Simulation summary

The (100) surface of La3Sc [#44] (film thickness 3.6 Å) was studied in optB88-vdW, where its work function Φ equals 2.81 eV.

Within HSEsol, neutral antisite Se on the Sb sublattice (Se_Sb) (6-fold site) in antimony selenide (Sb2Se3) [#62] (40-atom supercell) (remark: doubtful) is found to have a calculated widest gap in the density of states around E_F of 0.682 eV, a total magnetic moment per cell of 0.000 Bohr magnetons and a largest local magnetic moment (spin contribution) of 0.000 Bohr magnetons. When undoped Sb2Se3 (Pnma) is measured, the band gap is 1.2 eV (300 K).